Calculated properties

compound & symmetry & case & method & remark & result \\
\hline
single interstitial Mo atom in a-Ni$_{60}$Nb$_{40}$ & - & starting positions at the largest voids, after relaxation, mean over sites & PBEsol on r²SCAN geometries & not checked against measurements; a learned potential made the glass & insertion energy relative to bulk Mo 0.81 eV \\
one additional In atom in an amorphous borosilicate network with four B atoms per 15 Si atoms & - & net charge +1, Fermi energy at midgap, cell average over ground-state sites & PBEsol on r²SCAN geometries & not checked against measurements; the glass is a bond-switching model & insertion energy relative to bulk In 0.69 eV; E$_{sol}$ vs. isolated In atom -2.04 eV \\
PtAl2 & Fm-3m & interstitial F, most stable site, F next to 2 Al and 1 Pt, F taken from F2 gas & RPBE on rescaled r²SCAN geometries & not checked against measurements; a lower, broken-up form of the interstitial isn't counted & solution energy without ZPE correction -1.33 eV; ΔE$_{sol}$ (with r2SCAN ZPE correction) -1.30 eV \\
an extra Zn atom in amorphous SiO2 & - & charge 0, mean over cells' lowest sites & PBEsol on r²SCAN geometries & not checked against measurements; a learned potential made the glass & insertion energy relative to bulk Zn 1.54 eV; E$_{sol}$ vs. isolated Zn atom -0.04 eV \\
VN & P-6m2 & Co on V's site, rich limits set by the pure elements or spontaneous vacancies, ignoring other compounds & optB86b-vdW on r²SCAN geometries & not checked against measurements & solution energy of Co under V-rich conditions, relative to bulk Co 3.48 eV; solution energy of Co under N-rich conditions, relative to bulk Co 0.74 eV \\
extra Ru atom in H-free amorphous silicon oxycarbide with 9% C & - & charge state 0, averaged over the lowest-energy site in each cell & r²SCAN+rVV10 on r²SCAN geometries & not checked against measurements; the glass is a bond-switching model & insertion energy relative to bulk Ru 3.35 eV; E$_{sol}$ vs. isolated Ru atom -3.32 eV \\
amorphous SiOCN with 11 at.% H (Si$_{40}$O$_{40}$N$_{18}$C$_{10}$H$_{14}$ model) & - & one H2 molecule, most favorable site in one cell, center to nearest glass atom 2.95 Å before insertion, shortest contact after insertion 2.84 Å for H–H & rev-vdW-DF2 on r²SCAN+rVV10 geometries & not checked against measurements; the glass is a bond-switching model & E(host + dissolved gas) − E(host) − E(free gas) -0.16 eV \\
excess Sn atom dissolved in fluorosilicate glass (SiOF) at 7% F & - & net charge +1, Fermi energy at midgap, cell average over ground-state sites & PBEsol on r²SCAN geometries & not checked against measurements; the glass is a bond-switching model & insertion energy relative to bulk Sn 2.31 eV; E$_{sol}$ vs. isolated Sn atom -1.26 eV \\
an extra Sb atom in amorphous Si3N4 & - & charge +3, Fermi level at mid-gap, mean over cells' lowest sites & DD-PBE0 on r²SCAN geometries & not checked against measurements; a learned potential made the glass; the guest binds to a flaw of the glass in some cells & E$_{sol}$ vs. isolated Sb atom 2.11 eV \\
low-density a-SiO$_{2}$ & - & one Ar atom, at the minimum-energy site of one simulation cell, centre 3.52 Å from the closest atom of the guest-free glass, closest contact Ar···O = 3.52 Å & PBE0-D3(BJ) on r²SCAN+rVV10 geometries & not checked against measurements; the glass is a bond-switching model & E(host + dissolved gas) − E(host) − E(free gas) -0.22 eV \\
a-C:H (36% H) containing one added In atom & - & net charge +1, Fermi energy at midgap, cell average over ground-state sites & HSE06 on r²SCAN geometries & not checked against measurements; the glass is a bond-switching model & E$_{sol}$ vs. isolated In atom -0.25 eV \\
single interstitial Cu atom in a-As$_{2}$Se$_{3}$ & - & net charge -1, Fermi energy at midgap, cell average over ground-state sites & PBEsol on r²SCAN geometries & not checked against measurements; a learned potential made the glass; the guest binds to a flaw of the glass in some cells & insertion energy relative to bulk Cu -0.20 eV; E$_{sol}$ vs. isolated Cu atom -4.27 eV \\
Nb$_{2}$N & P-31m & Co interstitial ($\mathrm{Co_{i}}$) & RPBE on r²SCAN geometries & not checked against measurements & E$_{sol}$(Co) vs. bulk Co 3.39 eV \\
interstitial Ca atom in sp²-bonded a-BN & - & net charge +2, Fermi energy at midgap, cell average over ground-state sites & r²SCAN+rVV10 on r²SCAN geometries & not checked against measurements; the glass is a bond-switching model; the glass settled further in some cells & insertion energy relative to bulk Ca -1.87 eV; E$_{sol}$ vs. isolated Ca atom -4.11 eV \\
single interstitial Be atom in a-Si$_{3}$N$_{4}$ & - & charge state 0, averaged over the lowest-energy site in each cell & PBEsol on r²SCAN geometries & not checked against measurements; a learned potential made the glass; the guest binds to a flaw of the glass in some cells & insertion energy relative to bulk Be -0.60 eV; E$_{sol}$ vs. isolated Be atom -4.59 eV \\
single interstitial Mo atom in a-Si$_{4}$O$_{5}$N$_{2}$ & - & net charge +3, Fermi energy at midgap, cell average over ground-state sites & r²SCAN & not checked against measurements; a learned potential made the glass & insertion energy relative to bulk Mo 7.07 eV; E$_{sol}$ vs. isolated Mo atom 1.46 eV \\
Mo2C & Pbcn & Al on Mo's site, rich limits set by the pure elements or spontaneous vacancies, ignoring other compounds & RPBE on r²SCAN geometries & not checked against measurements & solution energy of Al under Mo-rich conditions, relative to bulk Al 0.47 eV; solution energy of Al under C-rich conditions, relative to bulk Al 0.19 eV \\
NiSi & Pnma & Sn substituting for Ni ($\mathrm{Sn_{Ni}}$), rich limits from the elemental reference phases or the onset of spontaneous vacancy formation, neglecting secondary compound phases & RPBE on r²SCAN geometries & not checked against measurements & solution energy of Sn under Ni-rich conditions, relative to bulk Sn 4.19 eV; solution energy of Sn under Si-rich conditions, relative to bulk Sn 3.27 eV \\
Ta4N5 & I4/m & Al on Ta's site, rich limits set by the pure elements or spontaneous vacancies, ignoring other compounds & r²SCAN & not checked against measurements & solution energy of Al under Ta-rich conditions, relative to bulk Al 0.25 eV; solution energy of Al under N-rich conditions, relative to bulk Al -1.70 eV \\
single interstitial Ga atom in a-AlN & - & charge state 0, averaged over the lowest-energy site in each cell & PBEsol on r²SCAN geometries & not checked against measurements; a learned potential made the glass; charge or spin leaves the guest in some cells & insertion energy relative to bulk Ga 1.72 eV; E$_{sol}$ vs. isolated Ga atom -1.34 eV \\
single interstitial Zn atom in a-MgAl$_{2}$O$_{4}$ & - & charge state 0, averaged over the lowest-energy site in each cell & HSE06 on r²SCAN geometries & not checked against measurements; a learned potential made the glass & E$_{sol}$ vs. isolated Zn atom 0.98 eV \\
ScAl$_{3}$ & Pm-3m & Hf substituting for Sc ($\mathrm{Hf_{Sc}}$) & optB86b-vdW on r²SCAN geometries & not checked against measurements & solution energy of Hf relative to bulk Hf and bulk Sc 0.31 eV \\
Al & Fm-3m & O interstitial ($\mathrm{O_{i}}$), lowest-energy site, O coordinated by 4 Al, O from H$_{2}$O with H$_{2}$ released & RPBE on rescaled r²SCAN geometries & the same calculation in r2SCAN missed its lab check on heats of solution & solution energy without ZPE correction -0.58 eV; ΔE$_{sol}$ (with r2SCAN ZPE correction) -0.78 eV \\
single interstitial Ru atom in a-Si$_{4}$O$_{5}$N$_{2}$ & - & net charge +2, Fermi energy at midgap, cell average over ground-state sites & r²SCAN & not checked against measurements; a learned potential made the glass & insertion energy relative to bulk Ru 5.48 eV; E$_{sol}$ vs. isolated Ru atom -0.79 eV \\